First-principles data

According to DFT (r2SCAN), InGa14Bi [Amm2] has a volume of 20.2 Å³ per atom.